Simulation summary

crystal & case & theory & remark & oxygen 1s ionisation energy referred to the adsorbate-free surface's vacuum level after calibration against a single measured line [eV] & O 1s binding energy shift relative to the substrate peak [eV] \\
\hline
trimethylsilylated α-cristobalite SiO₂(101) (2.4 OSiMe3/nm², 2.4 OH/nm²) & surface O atom (bonded to Si, and to O of the adsorbate; 5.5 Å below the adsorbate-free surface's top heavy atom) beside adsorbed atomic O, 0.61 nm⁻² coverage & PBEsol ΔSCF on r2SCAN+rVV10 geometries & its lab check passed, but had no case like this; one of several forms of this termination; at best metastable, as a reacted form is lower; a bond of the surface opens; less sure, as electrons probably drifted into a level that the hole pulls down & 538.19 & 0.97 \\